- isolated Co adatom on Ir(111) at an A step (square microfacet): r2SCAN+rVV10 (remark: this method missed its lab check on metal adatoms) E$_{ads}$(step foot) relative to the gas-phase atom (negative = exothermic) -5.321 eV
- a single Bi adatom at an A step (with a square microfacet) of Au(111): RPBE (remark: the same calculation in r2SCAN+rVV10 missed its lab check on metal adatoms) E$_{ads}$(step foot) relative to the gas-phase atom (negative = exothermic) -2.880 eV
- Ir/Al(111) (single adatom, B step, triangular microfacet): DFT (PBEsol) (remark: the same calculation in r2SCAN+rVV10 missed its lab check on metal adatoms; the adatom is metastable, as it's lower once it enters or rearranges the surface) E$_{ads}$(step foot) relative to the gas-phase atom (negative = exothermic) -9.145 eV
- isolated Fe adatom on Pt(111) at an A step (square microfacet): DFT (PBEsol) (remark: the same calculation in r2SCAN+rVV10 missed its lab check on metal adatoms) E$_{ads}$(step foot) relative to the gas-phase atom (negative = exothermic) -5.918 eV